crystal; symmetry; case; method; remark; result; experimental value
O6 Pt1 Sr2 Ti1; I4/m, #87; -; PBEsol; doubtful; static dielectric constant 31.4; -
O6 Si2 Sn1; Ima2, #46; -; r²SCAN; doubtful: the cell and its end members may not have kept one structure; energy of mixing from SiO2 and SnO2 in the Ibam structure 45.20 meV/atom; -
MgSe (magnesium selenide); P4₂/mnm, #136; -; r²SCAN; -; "lattice constant a 7.165 Å; lattice constant c 4.271 Å; density 3.129 g/cm³; mean distance to the nearest neighbour 2.555 Å"; MgSe (rock salt, Fm-3m): density 4.21 g/cm³
Ru2 Y2 Zn1; Immm, #71; shear strain of +3.6% between the [010] and [100] directions; HSEsol; -; lowest optical phonon at the zone centre (negative if imaginary) 111.3 cm⁻¹; -
Al2 Co3 Ga1; P4/mmm, #123; -; PBEsol+SOC; -; calculated band gap 0.00 eV; -
H2 Pd1 Rb2; I4/mmm, #139; -; PET-OMat-S (machine-learned potential); -; "shear modulus (Hill average) 7.74 GPa; Young's modulus (Hill average) 19.49 GPa; elastic constant C11 27.55 GPa; elastic constant C12 8.44 GPa; elastic constant C13 5.12 GPa; elastic constant C33 29.34 GPa"; -
LiNb₃O₈ (lithium triniobate); C2/c, #15; -; mTASK; -; mean electron effective mass 1.45 m_e; -
Al1 Mn1 Pd1 Ru1; F-43m, #216; in the MnRuNiAl lattice; HSE06; without LO-TO splitting; highest zone-center phonon frequency 326 cm-1; -
SrHgSn; P63mc; -; r²SCAN; -; density of states within about 0.2 eV of the Fermi level 0.133 states/eV per atom; -
Na3InI3Cl3; P1; -; PET-OMAD-S (machine-learned potential); -; elastic Debye temperature 147.6 K; -
Au4 Ca1 Pd6 Y1; Immm, #71; -; HSE06; -; formation energy -0.56 eV/atom; -
HgBe4SSe4; R3m; -; HSE06; without LO-TO splitting; highest zone-center phonon frequency 624 cm-1; -